First-principles data

r2SCAN+U+rVV10 run on Tl2MnI5 (space group #1) finished: average net Bader charge per Tl atom = 0.61 e, average net Bader charge per Mn atom = 1.17 e, average net Bader charge per I atom = -0.48 e
r²SCAN run on La4ScZn (space group #123) finished: average net Bader charge per La atom = 0.37 e, average net Bader charge per Sc atom = -0.21 e, average net Bader charge per Zn atom = -1.25 e
r²SCAN run on ZnSbF5 (space group #15) finished: average net Bader charge per Zn atom = 1.55 e, average net Bader charge per Sb atom = 2.27 e, average net Bader charge per F atom = -0.76 e
r2SCAN+U run on Fe15O16 (space group #1) finished: average net Bader charge per Fe atom = 1.47 e, average net Bader charge per O atom = -1.38 e
r²SCAN run on Ti4Rh7Ge6 (space group #229) finished: average net Bader charge per Ti atom = 1.53 e, average net Bader charge per Rh atom = -0.81 e, average net Bader charge per Ge atom = -0.08 e
r²SCAN run on MgPdPtCu (space group #47) finished: average net Bader charge per Mg atom = 1.62 e, average net Bader charge per Pd atom = -0.64 e, average net Bader charge per Pt atom = -1.10 e, average net Bader charge per Cu atom = 0.12 e
r2SCAN+rVV10 run on CuHPO3·2H2O (space group #14) finished: average net Bader charge per Cu atom = 1.31 e, average net Bader charge per H atom = 0.39 e, average net Bader charge per P atom = 3.66 e, average net Bader charge per O atom = -1.39 e
r²SCAN run on Li8Sb2Po (space group Immm) finished: average net Bader charge per Li atom = 0.87 e, average net Bader charge per Sb atom = -2.55 e, average net Bader charge per Po atom = -1.83 e
r²SCAN run on IrSnBi (space group F-43m) finished: average net Bader charge per Ir atom = -1.12 e, average net Bader charge per Sn atom = 0.63 e, average net Bader charge per Bi atom = 0.49 e
r²SCAN run on GdURu2 (space group P4/mmm) finished: average net Bader charge per Gd atom = 1.32 e, average net Bader charge per U atom = 1.06 e, average net Bader charge per Ru atom = -1.19 e
r2SCAN+rVV10 run on C3H4ON2S (space group P-1) finished: average net Bader charge per C atom = 0.85 e, average net Bader charge per H atom = 0.32 e, average net Bader charge per O atom = -1.24 e, average net Bader charge per N atom = -1.31 e, average net Bader charge per S atom = 0.05 e
r²SCAN run on HfTi2Sn (space group #63) finished: average net Bader charge per Hf atom = 0.51 e, average net Bader charge per Ti atom = 0.57 e, average net Bader charge per Sn atom = -1.64 e
r2SCAN+U run on Ba3MnSb2O9 (space group #15) finished: average net Bader charge per Ba atom = 1.62 e, average net Bader charge per Mn atom = 1.60 e, average net Bader charge per Sb atom = 2.95 e, average net Bader charge per O atom = -1.37 e
r²SCAN run on La3RhZn (space group #12) finished: average net Bader charge per La atom = 0.95 e, average net Bader charge per Rh atom = -1.62 e, average net Bader charge per Zn atom = -1.24 e
r²SCAN run on Sc12Co5Bi (space group #71) finished: average net Bader charge per Co atom = -2.26 e, average net Bader charge per Bi atom = -2.06 e
r²SCAN run on Sc10Sb3Te3 (space group #189) finished: average net Bader charge per Sc atom = 1.22 e, average net Bader charge per Sb atom = -2.19 e, average net Bader charge per Te atom = -1.88 e
r²SCAN run on K3BN2 (space group #167) finished: average net Bader charge per K atom = 0.79 e, average net Bader charge per B atom = 2.04 e, average net Bader charge per N atom = -2.20 e
r²SCAN run on LaNiSi (space group #187) finished: average net Bader charge per La atom = 1.50 e, average net Bader charge per Ni atom = -0.79 e, average net Bader charge per Si atom = -0.71 e
r²SCAN run on LiYMgCl6 (space group P-31c) finished: average net Bader charge per Li atom = 0.93 e, average net Bader charge per Y atom = 2.19 e, average net Bader charge per Mg atom = 1.74 e, average net Bader charge per Cl atom = -0.81 e
r2SCAN+U run on RbNa7Co2O6 (space group #12) finished: average net Bader charge per Rb atom = 0.78 e, average net Bader charge per Na atom = 0.84 e, average net Bader charge per Co atom = 1.00 e, average net Bader charge per O atom = -1.45 e
r²SCAN run on CaPd2P2 (space group #129) finished: average net Bader charge per Ca atom = 1.45 e, average net Bader charge per Pd atom = -0.31 e, average net Bader charge per P atom = -0.42 e
r²SCAN run on Y2CuZn (space group #225) finished: average net Bader charge per Y atom = 1.50 e, average net Bader charge per Cu atom = -1.52 e, average net Bader charge per Zn atom = -1.49 e
r²SCAN run on KZnSeF (space group P63mc) finished: average net Bader charge per K atom = 0.86 e, average net Bader charge per Zn atom = 0.95 e, average net Bader charge per Se atom = -0.99 e, average net Bader charge per F atom = -0.83 e
r²SCAN run on YNiP2 (space group #129) finished: average net Bader charge per Y atom = 1.75 e, average net Bader charge per Ni atom = 0.03 e, average net Bader charge per P atom = -0.89 e
r²SCAN run on Th(HSO4)2(SO4) (space group P-1) finished: average net Bader charge per Th atom = 3.06 e, average net Bader charge per H atom = 0.67 e, average net Bader charge per S atom = 4.12 e, average net Bader charge per O atom = -1.40 e
r²SCAN run on Mg5Ag2In2 (space group #64) finished: average net Bader charge per Mg atom = 1.46 e, average net Bader charge per Ag atom = -2.11 e, average net Bader charge per In atom = -1.55 e
r²SCAN run on TlAgBaF6 (space group #149) finished: average net Bader charge per Tl atom = 1.93 e, average net Bader charge per Ag atom = 0.78 e, average net Bader charge per Ba atom = 1.76 e, average net Bader charge per F atom = -0.75 e
r2SCAN+U run on MnTaO4 (space group #13) finished: average net Bader charge per Mn atom = 1.91 e, average net Bader charge per Ta atom = 3.02 e, average net Bader charge per O atom = -1.23 e
r²SCAN run on Y2PtSi (space group #38) finished: average net Bader charge per Y atom = 1.69 e, average net Bader charge per Pt atom = -2.03 e, average net Bader charge per Si atom = -1.36 e
r²SCAN run on YAlGe (space group Cmcm) finished: average net Bader charge per Y atom = 1.56 e, average net Bader charge per Al atom = 0.55 e, average net Bader charge per Ge atom = -2.11 e
r2SCAN+U run on V2Si2O7 (space group P-1) finished: average net Bader charge per V atom = 2.01 e, average net Bader charge per Si atom = 3.34 e, average net Bader charge per O atom = -1.53 e
r²SCAN run on Rb3RhF6 (space group #12) finished: average net Bader charge per Rb atom = 0.91 e, average net Bader charge per Rh atom = 1.65 e, average net Bader charge per F atom = -0.73 e